formula; case; theory; remark; result
OH-terminated m-ZrO2(-111) (4.5 bridging OH nm⁻²); Al atom (bonded to 3 C, and to O of the surface) of intact adsorbed AlEt3, coverage 0.75 per nm²; r2SCAN on r2SCAN+rVV10 geometries; a bond of the surface opens; "atoms-in-molecules (AIM) charge on Al in the ground state 2.32 e; Bader charge on Al in the core-hole state, including the charge of the hole 2.41 e; core-hole-induced increase in the adsorbate's Bader electron count (overestimates CT) 0.20"
bare AlN(10-10) surface; "surface Al atom (bonded to 3 N, and to F of the adsorbate; level with the adsorbate-free surface's top heavy atom; one of 2 alike) beside reacted XeF2 (split into Xe (on Al) and 2 × F (on Al)), coverage 1.08 per nm²"; r2SCAN on r2SCAN+rVV10 geometries; "other products may be lower; less sure, as electrons probably drifted into a level that the hole pulls down"; Bader charge on Al in the core-hole state, including the charge of the hole 2.81 e
a-Al2O3 with OH coverage of 7.2 nm⁻²; "surface Al atom (bonded to 4 O, and to C of the adsorbate; 1.6 Å below the adsorbate-free surface's top heavy atom) beside adsorbed MgCp2 (with a ligand detached from its metal), coverage 0.90 per nm²"; r2SCAN on r2SCAN+rVV10 geometries; "one small patch, and a learned potential made the glass; the surface is metastable, as it has a lower form; partly dissociated, with a bond stretched by over 18%; a bond of the surface opens"; "atoms-in-molecules (AIM) charge on Al in the ground state 2.47 e; Bader charge on Al in the core-hole state, including the charge of the hole 2.72 e"
AlAs; Be-for-Al substitution paired with an As vacancy (BeAl–VAs), charge 0, atom: Al with 3 As at 2.46 to 2.50 Å, 2.2 Å from the defect; DFT-r2SCAN; the vacancy's electrons may be shared out unevenly; "QTAIM atomic charge of Al in the ground state 1.47 e; Δq_Bader(Al) relative to the pristine bulk -0.52 e"
bare GaN(10-10); Al atom (bonded to 2 C, and to N of the surface) of intact adsorbed AlMe3, coverage 1.01 per nm²; r2SCAN on r2SCAN+rVV10 geometries; "partly dissociated, with a bond stretched by over 18%; at best metastable, as a reacted form is lower"; "atoms-in-molecules (AIM) charge on Al in the ground state 2.30 e; Bader charge on Al in the core-hole state, including the charge of the hole 2.35 e; core-hole-induced increase in the adsorbate's Bader electron count (overestimates CT) 0.31"
amorphous HfO2 between Ti3AlC(001) electrodes; "Al atom (bonded to 1 Cl at 2.24 Å and 8 Ti at 2.66 to 3.20 Å; bonded to the added Cl; 0.3 Å into the electrode from the electrode's outer plane) at Cl on O's site (1.9 Å into the amorphous HfO2 from the electrode's outer plane) in a stack"; DFT-r2SCAN; "one small model of the interface; the stack's own moments are left out"; aluminum net charge from Bader partitioning of the ground-state density -0.54 e
bare Ge(100), with buckled dimers (p(2×2)); Al atom (bonded to 3 Cl, and to Ge of the surface) of intact adsorbed AlCl3, coverage 0.78 per nm²; r2SCAN on r2SCAN+rVV10 geometries; -; "atoms-in-molecules (AIM) charge on Al in the ground state 2.26 e; Bader charge on Al in the core-hole state, including the charge of the hole 1.88 e; core-hole-induced increase in the adsorbate's Bader electron count (overestimates CT) 0.90"
bare Al(111); "surface Al atom (bonded to 4 Al, and to Cl and W of the adsorbate; 1.2 Å above the adsorbate-free surface's top heavy atom) beside the adsorbed product of the step WCl4* → WCl3* + Cl* (earlier: WCl5 dissociates at its bond to Cl), coverage 0.91 per nm²"; r2SCAN on r2SCAN+rVV10 geometries; the product may have lower forms; "atoms-in-molecules (AIM) charge on Al in the ground state 1.05 e; Bader charge on Al in the core-hole state, including the charge of the hole -0.53 e"